Simulation summary

| Formula | Symmetry | System | Method | Remark | Fermi-surface average of v_F [10⁵ m/s] |
|---|---|---|---|---|---|
| VRh3 | Pm-3m | biaxially strained by +1.6% in the (001) plane | PBEsol+SOC | - | 4.546 |
| Sr2PtGe | R3m | - | r²SCAN | doubtful | 3.546 |
| CuInSTe | R3m | - | HSE | doubtful | 3.703 |
| Mo2GaC | P-6m2 | shear strain of +1.5% between the [1-100] and [11-20] directions | MS0 | - | 3.816 |